{"compound": "Ca₈HfSn₁₅O₄₀", "space_group": "Cm, no. 8", "method": "HSE06", "calculated band gap [eV]": 3.46}
{"compound": "Sr₂Pt₇AlAs₃", "space_group": "I4̄m2, no. 119", "system": "face: (0 0 1)", "method": "PBEsol", "surface energy of the lowest termination of (001) [J/m²]": 0.73, "work function of the lowest termination of (001) [eV]": 1.97}
{"compound": "Hf₄CN₄", "space_group": "I4/m, no. 87", "system": "(001) slab", "method": "r2SCAN", "ionization energy [eV]": 3.50}
{"compound": "Ba₃In₄Bi₄", "space_group": "Immm, no. 71", "method": "r2SCANh", "volume [Å³ per atom]": 35.8}
{"compound": "InGaBi₂", "space_group": "I4̄2d, no. 122", "system": "(001) slab", "method": "r2SCAN+rVV10", "surface energy [J/m²]": 0.55}
{"compound": "FeNi₅Al₂", "space_group": "Pbam, no. 55", "method": "r2SCAN", "volume [Å³ per atom]": 11.2}
{"compound": "CoNi₃Si₈", "space_group": "Pm3̄m, no. 221", "system": "(111) slab, spin polarization neglected", "method": "r2SCAN", "surface energy [J/m²]": 1.30}
{"compound": "zinc-blende GaP", "space_group": "F-43m", "system": "(110) surface", "method": "r2SCAN", "surface energy [J/m²]": 0.91, "lab value": "surface energy 1.9 J/m² (zinc-blende, (110) face)"}
{"compound": "antifluorite dimagnesium carbide", "method": "r2SCAN", "density [g/cm³]": 2.54, "cohesive energy [eV/atom]": 3.53, "lab value": "density 2.503 g/cm³ (cubic)"}
{"compound": "Tl₂₄Zn₇SnCl₄₀", "space_group": "I4̄m2, no. 119", "method": "HSEsol", "formation energy [eV per atom]": -1.12}
{"compound": "GeSi₁₅S₃₂", "space_group": "I4̄, no. 82", "method": "B3LYP", "formation energy [eV per atom]": -0.67}
{"compound": "TaN", "space_group": "P-62m", "method": "r2SCAN", "formation energy [eV per atom]": -1.35, "lab value": "TaN (hexagonal): formation enthalpy -251 kJ/mol (298 K)"}
{"compound": "VCo₂Ni", "space_group": "R3̄m, no. 166", "method": "r2SCAN", "density [g/cm³]": 8.69, "energy above competing phases [meV/atom]": 14, "cohesive energy [eV/atom]": 4.81, "states at Fermi level [per eV per atom]": 0.61}
{"compound": "SrCaYBiO6", "space_group": "P-1", "method": "r2SCAN", "shear modulus [GPa]": 68, "Young's modulus [GPa]": 175}
{"compound": "Ag₇Cd", "space_group": "Fm3̄m, no. 225", "system": "(331) slab", "method": "r2SCAN", "surface energy [J/m²]": 1.02}
{"compound": "Ba₃Rh(CN)₃", "space_group": "P6₃/m, no. 176", "method": "r2SCAN+rVV10", "density [g/cm³]": 4.62, "energy above competing phases [meV/atom]": -81, "cohesive energy [eV/atom]": 5.75}
{"compound": "Cu2BeGeS4", "space_group": "I-42m", "method": "r2SCAN", "formation energy [eV per atom]": -0.60}
{"compound": "NASICON-type silver titanium phosphate", "method": "r2SCAN", "volume [Å³ per atom]": 12.9}
{"compound": "TbBiTe₃", "space_group": "R3m, no. 160", "method": "r2SCAN+D4", "shear modulus [GPa]": 18, "Young's modulus [GPa]": 44}
{"compound": "ScTi₄N₆", "space_group": "C2/m, no. 12", "system": "neutral N vacancy (V_{N})", "method": "r2SCAN", "change of the net moment by a vacancy [μB]": 0.00}
{"compound": "InSbS₄", "space_group": "P2/m, no. 10", "system": "neutral S vacancy (V_{S}), S-rich conditions", "method": "r2SCAN+rVV10", "formation energy [eV]": 0.64}
{"compound": "A15 Ti₃Pt", "system": "(310) slab", "method": "r2SCAN", "surface energy [J/m²]": 2.30}
{"compound": "Nb₂Mn₃Co", "space_group": "P6₃/mmc, no. 194", "method": "r2SCAN", "volume [Å³ per atom]": 14.0}
{"compound": "bismuth scandate", "space_group": "R3c, no. 161", "method": "HSE06", "calculated band gap [eV]": 4.26}